When the reaction Mo(PhEt)(PhEt·H)* + H2 → MoH(PhEt)(PhEt·H)* + H* (with that H on an atom that held the fragment) on methylated amorphous SiO2 (a model of SiOCH), with 2.8 Si-CH3 and 1.4 OH per nm², carrying the product of O-H* + Mo(PhEt)2 → O-Mo(PhEt)(PhEt·H)* (cell footprint 1.45 nm², gas pressure set to 10 Pa) is calculated with transition-state theory on rev-vdW-DF2//r2SCAN+rVV10 (remark: not checked against measurements; a by-product's leaving isn't counted; a lower path may exist; a product has no bond to the surface, and might desorb; one patch of a glass that a learned potential made; other bonds change too; the precursor's own reaction is doubtful; the product can fall back, so it assumes a further step that takes 1 s; the slab may have a lower form; with estimated vibrations), the log10 of the net rate per site in s⁻¹ at 150 °C, ignoring competing reactions is -10.7, the log10 of the net rate per site in s⁻¹ at 250 °C, ignoring competing reactions is -10.5, the log10 of the net rate per site in s⁻¹ at 350 °C, ignoring competing reactions is -10.7 and the log10 of the net rate per site in s⁻¹ at 450 °C, ignoring competing reactions is -10.9. When the reaction [C3H3N2]* + Ru(EtCp)2 → EtCp* + [C3H3N2]Ru(EtCp)* (Ru(EtCp)2 = bis(ethylcyclopentadienyl)ruthenium) at a full inhibitor layer of imidazole (bound by imidazole → C3H3N2* + ½ H2; 3.9 per nm²), less one molecule per cell, on clean TiN(100) (cell footprint 1.78 nm², gas pressure set to 10 Pa) is calculated with transition-state theory on r2SCAN+rVV10 (remark: not checked against measurements; a lower path may exist; from a constrained structure, not a true saddle; the constraint may raise the top; the product can fall back, so it assumes a further step that takes 1 s; with estimated vibrations), the log10 of the net rate per site in s⁻¹ at 150 °C, ignoring competing reactions is -15.4, the log10 of the net rate per site in s⁻¹ at 250 °C, ignoring competing reactions is -12.5 and the log10 of the net rate per site in s⁻¹ at 350 °C, ignoring competing reactions is -12.2. When the reaction O-H* + Hf(NO3)4 → O-Hf(NO3)3* + HNO3 at a full inhibitor layer of acetic acid (bound by AcOH + OH* → C2H3O2* + H2O; 6.7 per nm²), less one molecule per cell, on a-HfO2 (6.7 OH/nm²) (cell footprint 1.19 nm², gas pressure set to 10 Pa) is calculated with transition-state theory on optB88-vdW//r2SCAN+rVV10 (remark: not checked against measurements; a surface atom is drawn up, over an unknown barrier; from a constrained structure, not a true saddle; one patch of a glass that a learned potential made; with estimated vibrations), the log10 of the net rate per site in s⁻¹ at 150 °C, ignoring competing reactions is 0.1, the log10 of the net rate per site in s⁻¹ at 250 °C, ignoring competing reactions is 0.8 and the log10 of the net rate per site in s⁻¹ at 350 °C, ignoring competing reactions is 0.1. When the reaction [C4H9S]* + Ta(NtBu)(NMe2)3 → NMe2* + [C4H9S]Ta(NtBu)(NMe2)2 (Ta(NtBu)(NMe2)3 = (tert-butylimido)tris(dimethylamido)tantalum) at a full inhibitor layer of butanethiol (bound by BuSH → C4H9S* + ½ H2; 5.7 per nm²) on Ru(0001) (clean surface) (cell footprint 1.57 nm², gas pressure set to 10 Pa) is calculated with transition-state theory on r2SCAN+rVV10 (remark: not checked against measurements; a surface atom is drawn up, over an unknown barrier; from a constrained structure, not a true saddle; the final products' energy is unknown; with estimated vibrations), the log10 of the net rate per site in s⁻¹ at 150 °C, ignoring competing reactions is -103.5, the log10 of the net rate per site in s⁻¹ at 250 °C, ignoring competing reactions is -85.0 and the log10 of the net rate per site in s⁻¹ at 350 °C, ignoring competing reactions is -72.4. We ran transition-state theory on r2SCAN+rVV10 on the reaction MoCp2H2 → MoH(C5H5)2* + H* (MoCp2H2 = bis(cyclopentadienyl)dihydridomolybdenum) at a full inhibitor layer of butanethiol (bound by BuSH → C4H9S* + ½ H2; 6.1 per nm²), less one molecule per cell, on W(110) (clean surface) (cell footprint 1.48 nm², gas pressure set to 10 Pa) (remark: not checked against measurements; assumes that the H is carried off; from a constrained structure, not a true saddle; other bonds change too; the inhibitors move aside, over an unknown barrier; the reference layer relaxed to a lower form; the top may be a constrained point on the way into the layer; with estimated vibrations) and found that its log10 of the net rate per site in s⁻¹ at 150 °C, ignoring competing reactions is -17.8, its log10 of the net rate per site in s⁻¹ at 250 °C, ignoring competing reactions is -14.6 and its log10 of the net rate per site in s⁻¹ at 350 °C, ignoring competing reactions is -12.4. When the reaction Ru(EtCp)2 → Ru(EtCp)* + EtCp* (Ru(EtCp)2 = bis(ethylcyclopentadienyl)ruthenium) at a full inhibitor layer of imidazole (bound by imidazole → C3H3N2* + ½ H2; 6.1 per nm²), less one molecule per cell, on Cu(111) (clean surface) (cell footprint 1.48 nm², gas pressure set to 10 Pa) is calculated with transition-state theory on rev-vdW-DF2//r2SCAN+rVV10 (remark: not checked against measurements; a surface atom is drawn up, over an unknown barrier; from a constrained structure, not a true saddle; its electronic state is in doubt; the final products' energy is unknown; with estimated vibrations), the log10 of the net rate per site in s⁻¹ at 150 °C, ignoring competing reactions is -45.6, the log10 of the net rate per site in s⁻¹ at 250 °C, ignoring competing reactions is -37.0 and the log10 of the net rate per site in s⁻¹ at 350 °C, ignoring competing reactions is -31.1. When the reaction AlCl3 → AlCl* + Cl* + Cl* at a full inhibitor layer of (dimethylamino)trimethylsilane (bound by SiMe3(NMe2) → SiC5H14N* + ½ H2; 2.0 per nm²) on Mo(110) (clean surface) (cell footprint 1.54 nm², gas pressure set to 10 Pa) is calculated with transition-state theory on r2SCAN+rVV10 (remark: not checked against measurements; a higher saddle may lie on the way; the inhibitors move aside, over an unknown barrier; with estimated vibrations), the log10 of the net rate per site in s⁻¹ at 150 °C, ignoring competing reactions is 4.3, the log10 of the net rate per site in s⁻¹ at 250 °C, ignoring competing reactions is 4.3 and the log10 of the net rate per site in s⁻¹ at 350 °C, ignoring competing reactions is 4.1. We ran transition-state theory on HSE06-D3(BJ)//r2SCAN+rVV10 on the reaction SnCl4 → SnCl3* + Cl* (opening one of the surface's Si-Si bonds) on Si(100)-(2×1) with Cl-Si-Si-Cl surface dimers (one Cl per dimer atom) (cell footprint 1.18 nm², gas pressure set to 10 Pa) (remark: r2SCAN+rVV10 missed its lab check on sticking probabilities; an approximate top, which may be no true saddle; its electronic state is in doubt; the product can fall back, so it assumes a further step that takes 1 s; with estimated vibrations) and found that its log10 of the net rate per site in s⁻¹ at 150 °C, ignoring competing reactions is -25.6, its log10 of the net rate per site in s⁻¹ at 250 °C, ignoring competing reactions is -23.1, its log10 of the net rate per site in s⁻¹ at 350 °C, ignoring competing reactions is -21.5 and its log10 of the net rate per site in s⁻¹ at 450 °C, ignoring competing reactions is -20.2.